r2SCAN run on underdense amorphous InGaZnO₄ of density 5.53 g/cm³, Zn atom (bonded to 5 O; 3.70 Å from the defect) at interstitial H (charge +1; as a hydroxyl; nearest metals Zn at 2.4 Å, Ga at 2.6 Å, Ga at 2.6 Å, In at 3.1 Å and Zn at 3.2 Å) (remark: not checked against measurements; a learned potential made the glass; without the cell's charged background, about 0.2 eV higher per unit of positive charge; with the core hole its sign may differ) finished: initial-state Zn 1s binding-energy shift (relative to its element's mean in the defect-free film) = -0.68 eV, initial-state Zn 1s binding-energy shift (relative to the same atom without the defect) = 0.05 eV